Computed values

LiZrSe2 in I41/amd, (001) surface / DFT-PBEsol / work function φ: 3.85 eV
orthorhombic BeSiN₂ (beryllium silicon nitride) in Pca2₁, orthorhombic / DFT-HSE06 / calculated E_gap: 5.76 eV
tetragonal Y₃InO₄Br₂ in P4/mmm, tetragonal / DFT-r2SCAN / volume: 19.9 A^3/atom
cubic intermetallic Rh₄ZnAl₃ (211) in Im3̄m, cubic / DFT-r2SCAN / γ_surf: 2.45 J/m2
orthorhombic molybdenum technetium aluminum boride (MoTcAlB₂) in Cmcm, orthorhombic, spin-orbit: if heavy / phonons alone in r2SCAN, at 300 K / phonon contribution to the electrical resistivity at room temperature at the r2SCAN level, with any spin-orbit coupling (SOC) correction included: 33.28 μΩ·cm / conduction-electron mean free path at room temperature calculated with r2SCAN plus any correction for spin-orbit interaction: 7.5 nm
gamma-tellurium dioxide (011) / DFT-r2SCAN / ionization energy: 6.34 eV
CsTiNbO5 in Pnma, temperature: 300 / HSE06+D3 / BTE-predicted c-direction phonon thermal conductivity κph at room temperature in HSE06: 1.14 W/mK
kyanite (Al₂SiO₅) / PBE0 / ε(0): 8.1 [observed: static permittivity 7.8 (kyanite)]